theta-aluminum(III) oxide, nitrogen-gallium pair (NO–GaAl), charge state 0, S = 1/2, at the Al site coordinated by 4 O (mean bond length 1.77 Å) and the O site coordinated by 3 Al (mean bond length 1.79 Å), approximately C1 symmetry; r2SCAN on HSE06 geometries; total aluminum spin population: -0.01 electrons; total gallium spin population: 0.00 electrons; total nitrogen spin population: 0.84 electrons; total oxygen spin population: 0.16 electrons
wurtzite aluminium nitride, yttrium-magnesium pair (YAl–MgAl), Q = 0, S = 1/2, point group ~Cs; DD-PBE0 on HSE06 geometries; total aluminum spin population: 0.00 electrons; total magnesium spin population: 0.00 electrons; total nitrogen spin population: 0.95 electrons; total yttrium spin population: 0.05 electrons
baddeleyite-type hafnium(IV) oxide, tantalum-aluminum pair (TaHf–AlHf), q = +1, S = 1/2, approximately C1 symmetry; PBEsol on HSE06 geometries (remark: a lower, rearranged state exists); total aluminum spin population: -0.01 electrons; total hafnium spin population: -0.03 electrons; total oxygen spin population: 1.04 electrons; total tantalum spin population: 0.00 electrons